| crystal | symmetry | case | theory | remark | result |
|---|---|---|---|---|---|
| bilayer of a-HfO2 on top of a-InGa3Zn2O8 | - | Hf atom (bonded to 5 O at 1.94 to 2.41 Å and 1 F at 1.99 Å; bonded to the added F; 0.6 Å into the amorphous HfO2 from the interface) at an O vacancy with added F (charge +1; 1.1 Å into the amorphous InGa3Zn2O8 from the interface) in a stack | PBEsol ΔSCF on HSE06 geometries | atoms' shifts narrowly missed their lab check; one small model of the interface; includes a wider rearrangement of the stack; the frozen core made Hf's shifts 21% too large in test molecules | Hf 4f core-level shift with respect to the mean binding energy in the interior of a-HfO2 without the defect 0.26 eV; Hf 4f ΔBE (initial-state part, ref. mean BE inside a-HfO2 without the defect) 0.15 eV; screening contribution to the Hf 4f binding-energy shift with respect to the average inside the a-HfO2 without the defect 0.11 eV |
| orthorhombic Hf0.5Zr0.5O2 capacitor with W(001) electrodes and 6.0 excess oxygen atoms per nm² | - | Hf atom (bonded to 6 O at 2.01 to 2.20 Å and 1 H at 2.30 Å; bonded to the added H; 3.0 Å into the orthorhombic Hf0.5Zr0.5O2 from the electrode's outer plane that the polarization points away from) at interstitial H (0.9 Å outside the electrode's outer plane that the polarization points away from) in a stack | PBEsol ΔSCF on r2SCAN geometries | atoms' shifts narrowly missed their lab check; one small model of the interface; the stack has a lower, rebuilt form; the frozen core made Hf's shifts 21% too large in test molecules | ΔBE (Hf 4f, same atom, with defect minus without) 0.00 eV; Hf 4f binding-energy shift excluding final-state screening, vs. the same atom with no defect 0.03 eV; final-state relaxation contribution to the Hf 4f BE shift vs. the same atom with no defect -0.03 eV |
| a-HfO2/ML-WSe2 | - | Hf atom (bonded to 7 O at 1.78 to 2.57 Å; 1.8 Å from the defect's centre; 2.4 Å into the amorphous HfO2 from the interface) at an O dangling bond (backed by one Hf) (charge -1; 1.0 Å into the amorphous HfO2 from the interface) in a stack | HSE06 ΔSCF on HSE06+D3(BJ) geometries | atoms' shifts narrowly missed their lab check; one small model of the interface; the frozen core made Hf's shifts 21% too large in test molecules | ΔBE (Hf 4f, same atom, with defect minus without) -1.34 eV |
| α-Al2O3 | R-3c | Hf on Al's site next to Zn on Al's site, charge 0, atom: Hf with 6 O at 2.02 to 2.05 Å, part of the defect | HSE06 ΔSCF on r2SCAN geometries | such values missed their lab check, which had only other elements; the frozen core may make Hf's shifts 10 to 20% too large | Hf 4f core-level shift with respect to Hf_Al in the +1 charge state -0.73 eV |
| monoclinic HfO2 | - | nearest-neighbor C_O–Ba_Hf pair, charge +2, on the O site with 3 Hf at 2.04 to 2.14 Å, atom: Hf with 6 O at 2.06 to 2.22 Å and 1 C at 2.39 Å, 2.3 Å from the defect | PBEsol ΔSCF on r2SCAN geometries | such values missed their lab check, which had only other elements; the frozen core may make Hf's shifts 10 to 20% too large | change in hafnium 4f binding energy from its perfect-crystal value 0.37 eV |
| baddeleyite (ZrO2) | - | nearest-neighbor Hf_Zr–F_O pair, charge +1, on the O site with 3 Zr at 2.05 to 2.16 Å, atom: Hf with 6 O at 2.04 to 2.22 Å and 1 F at 2.15 Å, part of the defect | HSE06 ΔSCF on r2SCAN geometries | such values missed their lab check, which had only other elements; the frozen core may make Hf's shifts 10 to 20% too large | Hf 4f core-level shift with respect to Hf_Zr in the 0 charge state 0.41 eV |
| Hf0.5Zr0.5O2 on Si(001) with an interfacial SiO2 layer | - | Hf atom (bonded to 1 H at 1.86 Å and 6 O at 2.00 to 2.52 Å; bonded to the added H; 0.9 Å into the amorphous SiO2 from the SiO2/Hf0.5Zr0.5O2 interface nearest the channel's lower face) at interstitial H (charge -1; 1.8 Å into the amorphous SiO2 from the SiO2/Hf0.5Zr0.5O2 interface nearest the channel's lower face) in a stack | r2SCAN ΔSCF on HSE06 geometries | atoms' shifts narrowly missed their lab check; one small model of the interface; a final state kept from drawing electrons into an empty level; the frozen core made Hf's shifts 21% too large in test molecules; includes this model's interface dipole | Hf 4f core-level shift with respect to the mean binding energy in the interior of a-Hf0.5Zr0.5O2 without the defect -0.52 eV |
| bilayer of a-HfO2 on top of a-InGaZnO4 | - | Hf atom (bonded to 6 O at 1.99 to 2.23 Å; 5.5 Å from the defect's centre; 1.0 Å into the amorphous HfO2 from the interface) at a Ga vacancy with added 2 H (charge -1; 4.0 Å into the amorphous InGaZnO4 from the interface) in a stack | PBEsol ΔSCF on HSE06 geometries | atoms' shifts narrowly missed their lab check; one small model of the interface; includes a wider rearrangement of the stack; the passivant doesn't stay bonded at the defect; the frozen core made Hf's shifts 21% too large in test molecules | ΔBE (Hf 4f, same atom, with defect minus without) -0.79 eV; Hf 4f binding-energy shift excluding final-state screening, vs. the same atom with no defect -0.85 eV; final-state relaxation contribution to the Hf 4f BE shift vs. the same atom with no defect 0.06 eV |
| amorphous HfO2 on amorphous Al2O3 | - | Hf atom (bonded to 1 H at 1.90 Å and 7 O at 2.00 to 2.73 Å; bonded to the added H; 1.1 Å into the amorphous HfO2 from the interface) at interstitial H (charge -1; 0.2 Å into the amorphous HfO2 from the interface) in a stack | HSE06 ΔSCF | atoms' shifts narrowly missed their lab check; one small model of the interface; includes a wider rearrangement of the stack; the frozen core made Hf's shifts 21% too large in test molecules | ΔBE (Hf 4f, same atom, with defect minus without) -0.65 eV |
| wurtzite AlN | - | nearest-neighbor O_N–Hf_Al pair, charge -2, atom: Hf with 1 O at 2.09 Å and 3 N at 2.12 to 2.15 Å, part of the defect | PBEsol ΔSCF on r2SCAN geometries | such values missed their lab check, which had only other elements; the frozen core may make Hf's shifts 10 to 20% too large | Hf 4f core-level shift with respect to Hf_Al in the +1 charge state -2.74 eV |
| Hf0.5Zr0.5O2 (orthorhombic, (100) orientation) on SiO2 (amorphous) | - | Hf atom (bonded to 5 O at 1.94 to 2.16 Å; 2.3 Å from the defect's centre; 1.1 Å into the orthorhombic Hf0.5Zr0.5O2 from the interface) at an O vacancy (charge 0; 0.6 Å into the amorphous SiO2 from the interface) in a stack | PBEsol ΔSCF on HSE06 geometries | atoms' shifts narrowly missed their lab check; one small model of the interface; the alloy is an ordered stand-in; includes a wider rearrangement of the stack; the frozen core made Hf's shifts 21% too large in test molecules | Hf 4f core-level binding-energy shift relative to the mean line inside the defect-free orthorhombic Hf0.5Zr0.5O2 0.10 eV; initial-state part of the Hf 4f CLS referenced to the defect-free o-Hf0.5Zr0.5O2 mean line -0.15 eV; final-state relaxation contribution to the Hf 4f binding energy shift relative to the average for atoms inside pristine orthorhombic Hf0.5Zr0.5O2 0.25 eV |
| bilayer of a-HfO2 on top of a-SiO2 | - | Hf atom (bonded to 6 O at 2.03 to 2.22 Å; 4.9 Å from the defect's centre; 3.2 Å into the amorphous HfO2 from the interface) at interstitial O (charge 0; 0.7 Å into the amorphous SiO2 from the interface) in a stack | PBEsol ΔSCF on HSE06 geometries | atoms' shifts narrowly missed their lab check; one small model of the interface; includes a wider rearrangement of the stack; atoms move off their sites; the frozen core made Hf's shifts 21% too large in test molecules | Hf 4f core-level shift with respect to the mean binding energy in the interior of a-HfO2 without the defect 0.61 eV; Hf 4f ΔBE (initial-state part, ref. mean BE inside a-HfO2 without the defect) 0.64 eV; screening contribution to the Hf 4f binding-energy shift with respect to the average inside the a-HfO2 without the defect -0.03 eV |
| HfO2/SiO2 on Si(110) | - | Hf atom (bonded to 5 O at 1.97 to 2.16 Å; 2.1 Å from the defect's centre; 3.2 Å into the amorphous HfO2 from the SiO2/HfO2 interface nearest the channel's upper face) at an O vacancy (charge 0; 2.9 Å into the amorphous HfO2 from the SiO2/HfO2 interface nearest the channel's upper face) in a stack | r2SCAN ΔSCF on HSE06 geometries | atoms' shifts narrowly missed their lab check; one small model of the interface; a final state kept from drawing electrons into an empty level; the frozen core made Hf's shifts 21% too large in test molecules | Hf 4f core-level shift with respect to the mean binding energy in the interior of a-HfO2 without the defect -0.57 eV |